First-principles data

OH-terminated amorphous SiO2 (4.1 OH nm⁻²), etch step (*O)3SiF + FNO(g) → (*O)2SiF2 + *ONO (FNO breaking the Si-O back bond), attack on the 1.60 Å bond of the Si with pre-reaction bonds to F (1.58 Å) and O (1.60, 1.61, 1.63 Å), in a cell of 1.45 nm² by transition-state theory on r2SCAN+rVV10 (remark: this method missed its lab check on barriers; a lower path may exist; one patch of a glass that a learned potential made; one site of one small amorphous model; the reference surface relaxed to a lower form; the surface is metastable, as it has a lower form) -> decadic logarithm of the barrier-crossing frequency per vacant site in s⁻¹ from the gas at 1 Torr and 25 °C 0.2, decadic logarithm of the barrier-crossing frequency per vacant site in s⁻¹ from the gas at 1 Torr and 250 °C 0.7, decadic logarithm of the barrier-crossing frequency per vacant site in s⁻¹ from the gas at 1 Torr and 600 °C 1.1, base-10 logarithm of the first-order rate constant in s⁻¹ for reaction of the adsorbed reactant at 25 °C 2.7, base-10 logarithm of the first-order rate constant in s⁻¹ for reaction of the adsorbed reactant at 250 °C 6.4, base-10 logarithm of the first-order rate constant in s⁻¹ for reaction of the adsorbed reactant at 600 °C 8.3
zero-bias junction of w-AlN(0001) with C-terminated TiC(111) on both sides, 8 cation layers thick, rock-salt TiC strained to match the film, abrupt interfaces, single domain by TASK on r2SCAN+rVV10 geometries (remark: the same calculation in r2SCAN+rVV10 missed its lab check; includes any change in the interface's bonding) -> ΔΦ_B for electrons (P away from electrode − P toward electrode) -3.04 eV
two-atom system of uncharged Mo and Pt in free space, state: lowest found, ratio: interaction energy / unscreened nuclear repulsion energy by scalar-relativistic r2SCAN (remark: not checked against measurements) -> interatomic screening function at 0.35 Å separation 0.0810, interatomic screening function at 0.4 Å separation 0.0636, interatomic screening function at 0.45 Å separation 0.0498, interatomic screening function at 0.5 Å separation 0.0392, interatomic screening function at 0.6 Å separation 0.0255, interatomic screening function at 0.7 Å separation 0.0172
gas-phase dissociative ionization e⁻ + Me2NNH2 → CH3NNH2 + CH3⁺ + 2 e⁻, parent molecule: 1,1-dimethylhydrazine by CCSD(T)//ωB97X-D3(BJ) -> 0 K thermochemical limit for the reaction 12.52 eV
scission of chemisorbed Mo(OH) into adsorbed Mo and adsorbed OH on Si-terminated Mo3Si(110) by r2SCAN+rVV10//rev-vdW-DF2 (remark: the same calculation in rev-vdW-DF2 missed its lab check) -> activation energy from the adsorbed reactant 0.69 eV
carbon at the sigma-3 (110) CSL twist boundary of body-centred cubic Mo, areal solute density 1/0.84 nm⁻² by RPBE (remark: only its sign in r2SCAN was checked against measurements) -> solute-induced change in the work of separation per solute atom in the Rice-Wang model, lowest-energy site on either fracture surface (negative = embrittling) -0.39 eV
gas-phase dissociation SeH(SMe) → Se(SMe) + H by PBE0-D3(BJ)//ωB97X-D3(BJ) (remark: not checked against measurements) -> ΔE_diss(0 K) 2.65 eV
In-Zn-O in the amorphous phase (In:Zn at. ratio 2:1), In atom (bonded to 5 O at 2.13 to 2.20 Å), sample 1, generated by quenching, no defect introduced by r²SCAN (remark: such values missed their lab check, which had only other elements; a learned potential made the glass) -> ¹¹⁵In NQCC (C_Q) 262 MHz, quadrupolar asymmetry parameter η_Q 0.38